DFT results

ligand redistribution AlH(CH3)2(g) + SiH2Cl2(g) → AlH(CH3)Cl(g) + SiH2ClCH3(g) by transition-state theory with Eckart tunneling on ωB97M-V//ωB97X-D3(BJ) (remark: not checked against measurements) => log10 of the reaction efficiency k/k_coll at 100 °C in the high-pressure limit -15.5, log10 of the reaction efficiency k/k_coll at 200 °C in the high-pressure limit -13.5, log10 of the reaction efficiency k/k_coll at 300 °C in the high-pressure limit -12.2, log10 of the reaction efficiency k/k_coll at 400 °C in the high-pressure limit -11.2